Calculated properties

When the Zn-N pair (Zn_Ga–N_O) in ZnGaInO₄ (P2/m) (Ga and Zn ordered in rows, charge +1, spin 1/2, on the O site with 2 Ga and 2 Zn at a mean 1.99 Å, about Cs symmetry, nucleus: Zn with 4 O at 1.98 to 2.20 Å and 1 N at 2.20 Å, 2.2 Å from the atom with the most spin, mean of 2 alike) is calculated with PBEsol on HSE06 geometries (remark: this charge is never the stable one), the quadrupole coupling constant of ⁶⁷Zn is 20.1 MHz and the spin density integrated over the atom's Voronoi cell is 0.038 electrons. When the vacancy-Cu pair (V_O–Cu_Zn) in zincite (ZnO) (charge +2, spin 1/2, about Cs symmetry, nucleus: Zn with 4 O at 1.94 to 2.02 Å, 2.89 Å from the atom with the most spin, mean of 2 alike) is calculated with PBEsol on HSE06 geometries, the quadrupole coupling constant of ⁶⁷Zn is 9.00 MHz and the spin density integrated over the atom's Voronoi cell is 0.002 electrons.